| crystal | case | functional | remark | EB(Mo 3d5/2) (EF = 0, calibrated to one experimental line) [eV] | molybdenum 3d5/2 core-electron binding energy shift (ΔCEBE) from the same level in the substrate [eV] |
|---|---|---|---|---|---|
| bare Mo(110) surface | surface Mo atom (bonded to 10 Mo, and to 2 C of the adsorbate; level with the adsorbate-free surface's top heavy atom) beside intact adsorbed hexafluorobutadiene, coverage 0.89 per nm² | PBEsol ΔSCF on r2SCAN+rVV10 geometries | its lab check passed, but had no case like this; at best metastable, as a reacted form is lower | 227.56 | -0.34 |